Computed values

GeTe (Cmcm) by r2SCAN+D4 → share of the heat-carrying phonons' scattering that is by four-phonon collisions at 300 K by the Boltzmann equation in r2SCAN 15.9 %, free path beyond which half of the heat is carried at 300 K by the Boltzmann equation in r2SCAN 16.8 nm, rise in the lattice thermal conductivity in r2SCAN with dispersion forces at 300 K with one isotope of each element 2.6 %
α-AlLi$_5$O$_4$, temperature: 300 by DFT-r2SCAN → share of the heat-carrying phonons' scattering that is by four-phonon collisions at 300 K by the Boltzmann equation in r2SCAN 3.9 %, free path beyond which half of the heat is carried at 300 K by the Boltzmann equation in r2SCAN 33.2 nm
EuGd$_2$Te$_4$ (Pnma, #62), temperature: 300 by DFT-r2SCAN → share of the heat-carrying phonons' scattering that is by four-phonon collisions at 300 K by the Boltzmann equation in r2SCAN 15.7 %, free path beyond which half of the heat is carried at 300 K by the Boltzmann equation in r2SCAN 9.9 nm
ScAsS (P21/m), temperature: 300 by DFT-r2SCAN → share of the heat-carrying phonons' scattering that is by four-phonon collisions at 300 K by the Boltzmann equation in r2SCAN 12.9 %, free path beyond which half of the heat is carried at 300 K by the Boltzmann equation in r2SCAN 14.9 nm
ClGaGd (R$\bar{3}$m, #166), temperature: 300 by r2SCAN+rVV10 → share of the heat-carrying phonons' scattering that is by four-phonon collisions at 300 K by the Boltzmann equation in r2SCAN 6.1 %, free path beyond which half of the heat is carried at 300 K by the Boltzmann equation in r2SCAN 60.3 nm
GaHgSbTe (R3m, #160), temperature: 300, grain: 1 by r2SCAN+rVV10 → share of the heat-carrying phonons' scattering that is by four-phonon collisions at 300 K by the Boltzmann equation in r2SCAN 31.2 %, free path beyond which half of the heat is carried at 300 K by the Boltzmann equation in r2SCAN 14.0 nm
Ge$_5$Te$_6$ (Pm, #6), temperature: 300 by r2SCAN+rVV10 → share of the heat-carrying phonons' scattering that is by four-phonon collisions at 300 K by the Boltzmann equation in r2SCAN 9.0 %, free path beyond which half of the heat is carried at 300 K by the Boltzmann equation in r2SCAN 29.6 nm
CrFeO$_6$Y$_2$ (P2$_1$/c, #14), temperature: 300 by DFT-r2SCAN → share of the heat-carrying phonons' scattering that is by four-phonon collisions at 300 K by the Boltzmann equation in r2SCAN 6.2 %, free path beyond which half of the heat is carried at 300 K by the Boltzmann equation in r2SCAN 52.6 nm
GaSY$_2$ (Cmcm, #63), temperature: 300, grain: 1 by r2SCAN+rVV10 → share of the heat-carrying phonons' scattering that is by four-phonon collisions at 300 K by the Boltzmann equation in r2SCAN 12.5 %, free path beyond which half of the heat is carried at 300 K by the Boltzmann equation in r2SCAN 48.3 nm
KO$_7$V$_3$ (Pmmn, #59), temperature: 300 by DFT-r2SCAN → share of the heat-carrying phonons' scattering that is by four-phonon collisions at 300 K by the Boltzmann equation in r2SCAN 13.0 %, free path beyond which half of the heat is carried at 300 K by the Boltzmann equation in r2SCAN 2.7 nm
NaGd4S5 (I4/m), temperature: 300 by DFT-r2SCAN → share of the heat-carrying phonons' scattering that is by four-phonon collisions at 300 K by the Boltzmann equation in r2SCAN 15.0 %, free path beyond which half of the heat is carried at 300 K by the Boltzmann equation in r2SCAN 306.1 nm
F$_6$Li$_2$MnZn (R3, #146), temperature: 300 by DFT-r2SCAN → share of the heat-carrying phonons' scattering that is by four-phonon collisions at 300 K by the Boltzmann equation in r2SCAN 12.5 %, free path beyond which half of the heat is carried at 300 K by the Boltzmann equation in r2SCAN 12.4 nm